Computed values

r2SCAN+rVV10 gives a surface Mo atom (bonded to O and 10 Mo, and to O and C of the adsorbate; 1.1 Å below the adsorbate-free surface's top heavy atom; one of 2 alike) beside intact adsorbed tricarbonyl(2,3-dimethylbutadiene)ruthenium on Mo(110), with half a layer of O in threefold hollows (2×1) (coverage 0.89 per nm²) (remark: at best metastable, as a reacted form is lower) a d(Mo–O) of 2.11 Å, a shortest Mo–Mo bond length of 2.64 Å, an upper end of the Mo–Mo bond-length range of 3.19 Å, a Mo–O bond length to the adsorbate of 2.21 Å and a Mo–C bond length to the adsorbate of 2.25 Å. ωB97M-V//ωB97X-D3(BJ) predicts that the gas-phase dissociation CrO2Cl(NH2)⁻ → CrO2(NH2) + Cl⁻ (remark: not checked against measurements; unsure, as CCSD(T) disagrees; the double hybrid and the other functionals disagree) has a dissociation energy at 0 K of 2.45 eV. B3LYP-D4/C-PCM predicts that the second intermediate in the aqueous cleavage of the Si-N bond of Si(OH)3-NHSi(CH3)3 (a cluster model of SiCN) by OH⁻ (3 further explicit waters, etchant at 1 mol/L, associative path; at this point: adduct) has a Si–N_LG distance (LG: leaving group) of 2.036 Å. PBE0-D3(BJ)/SMD//B3LYP-D4 predicts that the Si–N scission of a water-solvated silicon nitride cluster (Si(OH)2F-NHSiH3) by HF in combination with the H3O⁺ cation (3 further explicit waters, etchant at 1 mol/L, its parts already together, associative path) (remark: this method missed its lab check; ωB97M-V's Si-N barriers are far below those from measured etch rates) has a maximum Gibbs energy rise from the reactants or any minimum to a later transition state at 25 °C of 41.4 kJ mol⁻¹ and a decadic logarithm of the Eyring–Polanyi rate per bond in s⁻¹ at 25 °C with the pre-formed etchant complex at 1 mol dm⁻³ of 5.5. PBEsol (partly with r2SCAN force constants) + T-matrix and Boltzmann transport gives Sc on Al's site in α-Al2O3 (R-3c) (neutral, averaged over directions) (remark: the same calculation in r2SCAN missed its lab check) a defect density required to reduce the lattice thermal conductivity by 10% at 300 K of 7.8e+19 per cm³. DD-r2SCAN gives substitutional silicon (SiGe) in α-Ge (in its lowest form at each charge) a triply degenerate eigenvalue of the elastic dipole tensor (q = 0, > 0 for dilatation of the crystal) of -1.5 eV. HSEsol gives Y on Si's site in alpha-quartz SiO2 (P3221) (in its lowest form at each charge) (remark: the supercell may bias an open shell's anisotropy; not checked against measurements) a strain derivative of the formation energy in charge state 0 under tensile biaxial strain in the (001) plane of -97 meV/%, a rate of change of the formation energy with uniaxial-stress tensile strain along [100], q = 0, lowest value over orientations of -104 meV/% and a strain sensitivity of the defect formation energy under [100] uniaxial tensile stress, signed maximum over orientations (q = 0) of 37 meV/%. HSE06 on r2SCAN geometries gives an O atom (bonded to 1 In and 2 Ga; 2.70 Å from the defect) at an O vacancy (charge +2; the missing O was bonded to 3 In and 1 Ga; nearest metals In at 2.0 Å, In at 2.2 Å, Ga at 2.8 Å, In at 2.8 Å and In at 3.5 Å) in amorphous InGaZnO4 (cooled at 270 K/ps) (remark: such values missed their lab check; a learned potential made the glass; the structure isn't a minimum in HSE06; includes a lasting rearrangement of the glass) a ¹⁷O quadrupole coupling constant (C_Q) of 6.51 MHz. ωB97M-V//ωB97X-D3(BJ) gives the gas-phase dissociation TaCl2(OMe) → TaCl(OMe) + Cl (remark: not checked against measurements; spin-contaminated; a ground state's spin is unsure) a BDE(0 K) of 4.70 eV. r2SCAN + dilute-defect thermodynamics with r2SCAN vibrations predicts that the scandium self-interstitial (Sc_i) in Al2Sc (Fd-3m, #227) (Sc-Sc dumbbell on Sc's site, oriented about ⟨1-10⟩) (remark: not checked against measurements) has a lg c_d at thermal equilibrium, 400 °C, stoichiometric material, c_d per lattice site of -37.1, a log10 of the equilibrium defect concentration per lattice site at 400 °C with 0.2 at.% excess Al of -42.5 and a log10 of the equilibrium defect concentration per lattice site at 400 °C with 0.2 at.% excess Sc of -31.6. rev-vdW-DF2 gives acetic acid adsorbed on bare CoSi2(111), ending in a Si-Co-Si trilayer (coverage 0.91 per nm², intact) (remark: at best metastable, as a reacted form is lower in r2SCAN+rVV10) a shortest O(adsorbate)-Si(surface) bond length of 1.84 Å. HISS predicts that iron in an interstitial position (Fe_i) in 4H-SiC (P6_3mc, #186) (net spin 2 μB at charge +2 and 3 μB at charge +1, in a metastable form at charge +2) (remark: a lower electronic state was found; from an extrapolated curve; such barriers missed their lab check, and real ones can be far lower) has a classical activation energy for hole capture at charge +1, from the CC diagram of 0.00 eV. ωB97X-D3(BJ) gives gaseous Zr(OtBu)3 (name: tris(tert-butoxo)zirconium) a zero-point energy correction of 10.283 eV. DD-PBE0 on r2SCAN geometries gives an extra Na atom in amorphous sp²-bonded BN (charge +1, Fermi level at mid-gap, mean over cells' lowest sites) (remark: not checked against measurements; the glass is a bond-switching model; the glass settled further in some cells) a solution energy relative to a free Na atom of -2.67 eV. r2SCAN meta-GGA gives substitutional nickel (NiC) in C (Fd-3m, #227) (charge -1, 3 unpaired electrons) a distance between Ni and its 4 nearest C neighbours of 1.77 Å and a harmonic nickel–carbon stretch constant for the 4 closest carbon atoms of 22.9 eV/Å². RPBE//rev-vdW-DF2 gives CH2C(CH2)N on the Ni/Si-terminated (111) surface of NiSi (remark: the same calculation in rev-vdW-DF2 missed its lab check; the surface itself rearranges) an E_form (ref. CH4(g), NH3(g), H2(g)) of 3.44 eV. ωB97X-D3(BJ) gives the gas-phase reaction Si(OCH3)3(CH2CH2CH3) + Si(NH2)4 → Si(NH2)(OCH3)2(CH2CH2CH3) + Si(NH2)3(OCH3) (second reactant: a molecular model of an amino group; surface modeled: silicon nitride) a r(Si–O) of the reacting bond in the first reactant of 1.64 Å, a Mayer bond order of the reacting Si-O bond in the first reactant of 1.21, an atomic charge of Si in the first reactant from Hirshfeld population analysis of 0.51 e, a Si–N bond length (reacting bond, second reactant) of 1.72 Å, a Mayer bond order (MBO) of the reactive Si–N bond in the second reactant of 1.18 and a Hirshfeld partial charge on the Si atom of the second reactant of 0.46 e. r2SCAN meta-GGA predicts that a Ga atom (bonded to 5 O; 3.46 Å from the defect) at interstitial H (charge -1; as H on metal; nearest metals Ga at 1.5 Å, Ga at 2.3 Å, Ga at 3.0 Å, Ga at 3.4 Å and Ga at 3.5 Å) in Ga2O3 with an amorphous structure (remark: such values missed their lab check; a learned potential made the glass; usually not the lowest form at this charge; includes a lasting rearrangement of the glass) has a ⁷¹Ga C_Q of 12.8 MHz and a quadrupolar asymmetry parameter η_Q of 0.75. r2SCAN-D4//ωB97X-D3(BJ) predicts that the gas-phase dissociative electron attachment e⁻ + SiBrI2 → SiBrI + I⁻ (remark: not checked against measurements) has a thermochemical threshold E_th(0 K) of -1.24 eV. HSE06+rVV10 on r2SCAN+rVV10 geometries predicts that isolated Cs atom on a suspended pristine 1H-WSe2 monolayer (where it lands, in a periodic sheet of 81 atoms) (remark: the spin state depends on the k-mesh) has an E_HOMO vs. vacuum level on the side with the atom of -2.60 eV and an E_LUMO − E_vac (atom side) of -2.36 eV. r2SCAN+rVV10 gives tetragonal (P42/nmc) HfO2 with N on 3.12% of the anion sites and F on 3.12% of the anion sites (stress-free, Hf32O60N2F2 cell) (remark: the tetragonal cell is distorted, and is tetragonal only on average) an effective coordination number (ECN) of F of 2.7 and a mean bond length at F sites of 2.208 Å. r2SCAN ΔSCF gives a carbon–carbon defect pair (CO–CO) in monoclinic ZrO2 (P2_1/c, #14) (charge +2, on the O site with 3 Zr at 2.05 to 2.16 Å, atom: C with 1 C at 1.25 Å and 3 Zr at 2.38 to 2.72 Å, part of the defect) (remark: such values missed their lab check) an initial-state contribution to the C 1s core-level shift relative to interstitial C in charge state +4 of -7.14 eV. PBEsol ΔSCF on r2SCAN+rVV10 geometries predicts that a surface Hf atom (bonded to 6 O, and to F of the adsorbate; 1.2 Å below the adsorbate-free surface's top heavy atom) beside reacted hexafluoroacetylacetone (enol) (split into C5HF6O2 (on Hf) and H (on O)) on bare monoclinic HfO2(-111) (coverage 0.76 per nm²) (remark: its lab check passed, but had no case like this; its calibration, in a metal, may not carry over; other products may be lower; less sure for a transition metal in a compound) has a binding energy E_b of the hafnium 4f7/2 level with respect to the vacuum level of the surface without adsorbates (calibrated to one measured line) of 21.50 eV. scalar-relativistic PBE0 gives a neutral Ne atom interacting with a neutral Sb atom in vacuum (lowest electronic state found, classical scattering by the repulsive part of the potential, by centre-of-mass energy) (remark: not checked against measurements) a momentum transfer cross-section σ_mt at a collision energy of 100 eV of 3.45 Å², a momentum transfer cross-section σ_mt at a collision energy of 300 eV of 2.09 Å², a momentum transfer cross-section σ_mt at a collision energy of 1000 eV of 1.02 Å² and a momentum transfer cross-section σ_mt at a collision energy of 3000 eV of 0.477 Å².